CaVF5 [C2/c] by r2SCAN => maximum local moment m_max 1.50 μ_B, μ_0M_s 0.00 T, energy by which FM order is favored over the best competing order -4.2 meV per magnetic atom
KLuZnTe3 [Cmcm] by strained cells' levels (r²SCAN, without spin-orbit coupling) => hole deformation potential 2.2 eV
half-Heusler ScNiBi(331) surface, no spin by r²SCAN+rVV10 (remark: may be polar) => surface energy 1.66 J m⁻²
Sc2WC2 [C2/m] by PBEsol => electron-phonon resistivity at 300 K 37.2 micro-ohm cm
LiNbO3-type ZnSnO3 [R3c] by Boltzmann equation in r²SCAN => fractional contribution of intermode tunnelling to κph at room temperature from the phonon Boltzmann equation in r2SCAN 5.00 %, ratio of κL in the most conductive direction to that in the least conductive at room temperature (Boltzmann transport, r²SCAN) 1.14, κ_lat along the lowest-conductivity axis (T = 300 K, BTE, r²SCAN) 7.65 W/mK, average relative linewidth ⟨Γ/ω⟩ at room temperature from the r2SCAN phonon Boltzmann equation 2.30 %, mean phonon thermal conductivity at room temperature calculated with the r2SCAN functional 8.01 W/mK
Li4Pd3 [I4/mmm], wavelength: 2480, thickness: 10 by r2SCAN => CIE 1976 colour parameter b* 2, C*ab 3, solar absorptance of a flat surface 31 %, visible light transmittance of a film 10 nm thick 39 %, hyperbolic bandwidth 0.00 eV, absolute reflectance anisotropy between polarizations at 2480 nm 13 points
PbTe2 [I4/mcm] by r2SCAN => magnetic moment 0.00 μ_B/atom
PbHfS3 [Pnma], temperature: 300, carriers: holes, doping: 19 by r2SCAN => AMSET hole mobility along the second-best axis at room temperature 15 cm²/(V s), Fröhlich scattering fraction for holes in the impurity-free crystal at room temperature 98 %, polar optical phonon scattering rate of holes in the pure crystal at room temperature 151.3 per ps, hole mobility at p = 10¹⁹ cm⁻³ and 300 K (AMSET) 12 cm²/(V s), AMSET electrical conductivity at room temperature for a hole concentration of 10¹⁹ cm⁻³ 19 S/cm, peak thermoelectric power factor (PF) for holes along the most favorable axis calculated with AMSET at room temperature 6.9 μW/(cm K²)
LaPO4 [P2_1/c] by r2SCAN => magnetic moment 0.00 μ_B/atom
Co2ZnSi [P4/mmm] by r2SCAN => calculated density 8.05 g/cm^3, energy relative to competing phases -4 meV per atom, cohesive energy per atom 4.17 eV per atom, DOS at EF 0.24 per eV per atom
CsLiHgTe2 [I-4m2] by r²SCAN+rVV10 => volume per atom 33.2 Å³/atom
chalcopyrite AgInSe2 by HSE06 with spin-orbit coupling where it matters, over all directions => CBM effective mass 0.11 mₑ
RaAl2O4(0001) surface [P6_322] by r2SCAN => surface energy 1.20 J m⁻²
NaNiIO6 [P312], (11-22) surface, no spin by r²SCAN+U => surface energy 0.74 J m⁻²
NaSbTeO6 [P-31c] by r2SCAN => shear modulus of elasticity 36 GPa, elastic modulus (E) 91 GPa
Ag2Ga2Te3Se [C2], temperature: 300 by PBEsol => largest principal value of the PBEsol BTE lattice thermal conductivity tensor at room temperature 1.73 W/mK, directionally averaged isotopically pure lattice thermal conductivity κ_lat at room temperature from the Boltzmann transport equation with the PBEsol functional 1.69 W/mK, relative contribution of four-phonon processes to the scattering of heat-carrying modes at room temperature, from the Boltzmann transport equation with the PBEsol functional 22.6 %, phonon mean free path at 50% cumulative lattice thermal conductivity at room temperature (BTE, PBEsol) 48.0 nm, lattice thermal conductivity along the a axis at room temperature from the Boltzmann transport equation with the PBEsol functional 1.68 W/mK, κL along b at room temperature (BTE, PBEsol) 1.71 W/mK
NaZr2AsTe2 [R-3m] by r2SCAN => bulk modulus B0 57 GPa
ZrCoSi(201) surface [Pnma] by r2SCAN => surface energy 2.21 J m⁻²
CaCd2Se3 [Imm2] by r²SCAN+rVV10 => magnetic moment 0.00 μ_B/atom
Li2S [Fm-3m] by HSE06+D3 => calculated bandgap 4.27 eV
Th2Co6B [Fm-3m] by r2SCAN => bulk modulus B0 160 GPa
LaGeSbO6(10-10) surface [P312] by r2SCAN (remark: may be polar) => surface energy 1.40 J m⁻²
RbTbTe2 [R-3m] by r2SCAN => calculated density 5.50 g/cm^3, energy relative to competing phases -150 meV per atom
ZnAlAsS [R3m] by r2SCAN => lattice thermal conductivity along the most conductive direction at room temperature (BTE, r2SCAN) 17.58 W/mK